Simulation summary

Task: estimate the DD-RSH-CAM result for interstitial Co in zinc-blende GaP in F-43m (remark: a lower state may be missing; a further charge may be stable; this method missed its lab check).
Answer: highest stable charge state 2 e and lowest charge state that is stable 0.00 e

Q: What does DFT (r2SCAN) give for O2 as a molecular interstitial in a low-density model of amorphous InGaZnO4 at 5.24 g/cm³ (void-adjacent site average, EF = E_CBM, vs. O2(g)) (remark: a learned potential made the glass; not checked against measurements, and a related check on crystals missed; without dispersion)?
A: The ΔEf (charge 0) is -0.13 eV, the ΔEf (charge -1) is -0.28 eV and the ΔEf (charge -2) is -0.50 eV.

Q: What does ωB97M-V/SMD//B3LYP-D4 with 12 explicit outer waters give for the aqueous equilibrium [Cu(H2O)6]²⁺ + C2H4O7P2⁴⁻ ⇌ [Cu(C2H5O7P2)(OH)(H2O)2]²⁻ + 3 H2O (ligand, in any protonation state: 1-hydroxyethane-1,1-diphosphonate) (remark: this method missed its lab check; the method's mean absolute error on like measurements is 1.8 log units)?
A: The lg K for complex formation at 25 °C is 14.6 and the ΔG°_rxn(25 °C) is -83.5 kJ/mol.

Task: estimate the ωB97M-V//ωB97X-D3(BJ) result for gas-phase Zr-atom loss from the Zr(NH2)⁺ cation to form NH2⁺ (remark: not checked against measurements; an atom's spin-orbit lowering may be too small).
Answer: ΔE_diss(0 K) 9.00 eV

Q: What does DFT (r2SCAN) give for an O atom (bonded to 1 In and 3 Zn at 1.94 to 2.25 Å) in In-Ga-Zn oxide (amorphous, 1:1:2 metal atomic ratio) (defect-free, melt-quenched sample 1) (remark: such values missed their lab check; a learned potential made the glass)?
A: The oxygen-17 quadrupolar coupling C_Q is 0.95 MHz and the asymmetry parameter of the nuclear quadrupole interaction is 0.83.

Q: What does DFT (r2SCAN) give for wz-AlN:Li,Ti with 4.17% Li and 8.33% Ti as percentages of all cation sites (0 GPa, Al42Ti4Li2N48 quasirandom supercell, single configuration, one polar domain) (remark: the same calculation in r2SCAN+rVV10 missed its lab check)?
A: The d33 piezoelectric coefficient is 6.6 pm/V, the d31 piezoelectric coefficient is -2.6 pm/V, the d15 piezoelectric coefficient is -2.2 pm/V and the d33,f (clamped film, along c) is 4.87 pm/V.

Q: What does rev-vdW-DF2 give for the band of the Mo-Cl stretch of Cl bonded to Mo (mixed with the Ru-O stretch of O bonded to Mo and Ru; one mode per cell) at the reacting site after the step MoO2Cl2 → MoO2Cl* + Cl* on bare (0001)-oriented Ru (supercell cross-section 1.0 nm²) (remark: such values missed their lab check in r2SCAN+rVV10; the product may have lower forms)?
A: The harmonic frequency is 393 cm⁻¹.

Task: estimate the rev-vdW-DF2//r2SCAN+rVV10 result for the reaction Mo(C6H6)2 → C12H11Mo* + H* (by C-H scission) on model native oxide of Cu: Cu2O(100), bridging OH coverage 5.6 per nm² (simulation cell cross-section 1.43 nm²) (remark: not checked against measurements; a structure isn't fully relaxed).
Answer: ΔE_rxn (separated reactants → adsorbed products, surface annealed) -0.79 eV

Q: What does HSE06-D3(BJ)//r2SCAN+rVV10 give for the etch step (*O)3Si(OH) + HCl(g) → (*O)2SiCl(OH) + *OH (HCl breaking the Si-O back bond) on non-crystalline SiO2 with free OH at an areal density of 1.4 nm⁻² (Si site, reactant r(Si-O) = 1.62, 1.64, 1.64, 1.66 Å, rupture of the 1.66 Å bond, A_cell = 1.45 nm²) (remark: not checked against measurements; one patch of a glass that a learned potential made; one site of one small amorphous model; other bonds change too; the surface is metastable, as it has a lower form)?
A: The E_rxn (product minus isolated reactants) is -1.55 eV.

Q: What does PBE0-D3(BJ) give for gaseous Ni(PF3)2?
A: The permanent electric dipole moment is 1.82 D, the ε_HOMO is -6.92 eV, the computed HOMO-LUMO energy gap is 4.81 eV, the vibrational zero-point energy is 54.5 kJ/mol, the standard molar entropy S°_m(298 K) is 440 J/(mol K) and the harmonic vibrational frequency of the most intense IR band is 850 cm⁻¹.

Q: What does DFT (PBEsol) give for wz-AlN:Be,Zr with 8.33% Be and 8.33% Zr as percentages of all cation sites (0 GPa, Al40Be4Zr4N48 quasirandom supercell, single configuration, one polar domain) (remark: not checked against measurements)?
A: The 33 component of the piezoelectric stress tensor e is 2.11 C/m2, the 31 component of the piezoelectric stress tensor e is -0.69 C/m2, the 15 component of the piezoelectric stress tensor e is -0.32 C/m2 and the effective thin-film piezoelectric coefficient e31,f is -1.58 C/m2.

Task: estimate the LAK on r2SCAN geometries result for a Zn atom (bonded to 5 O; 3.64 Å from the defect) at an O vacancy holding two H (charge +2; as one H on metal and a hydroxyl; the missing O was bonded to 4 In; nearest metals In at 2.1 Å, In at 2.3 Å, In at 2.6 Å, In at 2.6 Å and In at 3.3 Å) in In-Ga-Zn oxide (amorphous, 4:2:3 metal atomic ratio) (remark: such values missed their lab check; a learned potential made the glass).
Answer: ⁶⁷Zn quadrupolar coupling constant C_Q 8.8 MHz

Q: What does one-shot HSE06 on r2SCAN+rVV10 orbitals and geometries give for a free-standing (110) slab of cubic (Fm-3m) HfO2 with 3 cation layers (clean surface, symmetry-constrained) (remark: not checked against measurements; keeps its phase only while its symmetry is held; the k-mesh can miss a band edge)?
A: The average ionization potential of the two surfaces is 5.15 eV, the E_vac − E_CBM averaged over both faces is 1.47 eV and the computed bandgap energy (counting any surface states) is 3.68 eV.

Q: What does PBEsol ΔSCF on r2SCAN+rVV10 geometries give for a Cl atom (in AlCl2; bonded to Al) of the adsorbed product of the step O-H* + AlCl3 → O-AlCl2* + HCl on hydroxylated wurtzite ZnO(0001), with 5.6 bridging OH per nm² (coverage 0.92 per nm²) (remark: not checked against measurements; the slab has an unscreened polarization field; the product may have lower forms)?
A: The Cl 2p3/2 binding energy shift relative to Cl bonded to Al in gas-phase AlCl3 is -3.99 eV.

Q: What does r2SCAN-D4/SMD//B3LYP-D4 give for the reaction of HF with SiF(OSiH3)3 in water to give SiF2(OSiH3)2 and SiH3(OH) (undissociated species, c = 1 mol/L, pure H2O as implicit solvent only) (remark: checked against only a few measurements; the continuum hydrates HF too weakly)?
A: The reaction free energy at 25 °C is -26.6 kJ/mol.

Task: estimate the scalar-relativistic r2SCAN result for a two-atom system of uncharged Ar and In in free space (spin-polarized (unrestricted), lowest state found).
Answer: ⟨S²⟩ value at R = 2 Å 0.76, ⟨S²⟩ value at R = 2.2 Å 0.76, ⟨S²⟩ value at R = 2.4 Å 0.76, ⟨S²⟩ value at R = 2.6 Å 0.76, ⟨S²⟩ value at R = 2.8 Å 0.76 and ⟨S²⟩ value at R = 3 Å 0.76

Q: What does rev-vdW-DF2//r2SCAN+rVV10 give for (dimethylamino)dimethyl(octyl)silane adsorbed on bare (110) face of tungsten (simulation cell cross-section 1.48 nm²) (remark: this method missed its lab check on desorption; crowded by its periodic images)?
A: The energy of molecular adsorption, with negative values meaning bound is -1.90 eV.

Q: What does RPBE on rescaled r2SCAN geometries give for a freestanding 3.1 nm thick membrane with (100) surface orientation, made of cobalt silicide CoSi2 in Fm-3m, No. 225 (thickness 23 atomic layers, two Si-terminated surfaces, T = 300 K, I ∥ [001]) (remark: not checked against measurements)?
A: The width-normalized ballistic conductance at ΔEF = -0.2 eV is 34.7 G₀/nm, the width-normalized ballistic conductance at ΔEF = -0.1 eV is 32.3 G₀/nm, the width-normalized ballistic conductance at ΔEF = +0.1 eV is 29.0 G₀/nm and the width-normalized ballistic conductance at ΔEF = +0.2 eV is 25.8 G₀/nm.

Q: What does RPBE at r2SCAN's lattice give for C on O's site next to interstitial H in HfZrO4 in Pc (polar orthorhombic phase, Hf and Zr in alternate (001) planes, charge -3, at a 4-fold site of O, C1 symmetry) (remark: the structure may be metastable in r2SCAN)?
A: The d(H–Zr) at the defect is 1.972 Å and the ⟨d(C–Zr)⟩ over 2 Zr neighbors of the defect C is 2.101 Å.

Task: estimate the HSE06 on r2SCAN+rVV10 geometries result for nonpolar layered hexagonal GaN in which the layers are held flat and scandium substitutes for 33.3% of all cations while occupying only alternate basal layers (σ = 0, Ga32Sc16N48 supercell) (remark: not checked against measurements).
Answer: VBM relative to wurtzite, aligned at the anions 0.96 eV and CBM relative to wurtzite CBM (aligned at the anions) -0.54 eV

Task: estimate the r2SCAN+rVV10//rev-vdW-DF2 result for the BBB* → B2* + B* step on the Al-terminated γ-TiAl(110) slab (remark: not checked against measurements; the slab's lower magnetic state isn't used).
Answer: reaction energy with each species adsorbed separately 0.88 eV

Q: What does LAK on r2SCAN geometries give for an O atom (bonded to 1 In, 1 Ga and 2 Zn; 3.17 Å from the defect) at an O vacancy holding one H (charge +1; as H on metal; the missing O was bonded to 1 In, 1 Ga and 2 Zn; nearest metals Zn at 1.9 Å, In at 2.0 Å, Ga at 2.9 Å, Zn at 3.5 Å and Zn at 3.6 Å) in amorphous In-Ga-Zn oxide (In:Ga:Zn = 5:1:6) (remark: such values missed their lab check; a learned potential made the glass; includes a lasting rearrangement of the glass)?
A: The oxygen-17 quadrupolar coupling C_Q is 2.62 MHz.

Q: What does DFT (r2SCAN) give for a Zn atom (bonded to 4 O; 2.68 Å from the defect) at interstitial H (charge +1; as a hydroxyl; nearest metals In at 2.6 Å, Zn at 2.7 Å, In at 2.7 Å, Ga at 2.7 Å and In at 2.8 Å) in In-Ga-Zn oxide (amorphous, 3:1:1 metal atomic ratio) (remark: such values missed their lab check; a learned potential made the glass)?
A: The ⁶⁷Zn quadrupolar coupling constant C_Q is -14.4 MHz and the asymmetry parameter of the nuclear quadrupole interaction is 0.72.

Task: estimate the r2SCAN + Boltzmann transport result for ScRu2 in P63/mmc (remark: this method missed its lab check; the mean free path is too short for Boltzmann transport to be reliable).
Answer: ρph along the a axis at 373 K 95.1 micro-ohm cm, phonon-limited electrical resistivity along c at 373 K 57.7 micro-ohm cm and average electrical resistivity over crystal directions at 373 K, phonon scattering only 78.2 micro-ohm cm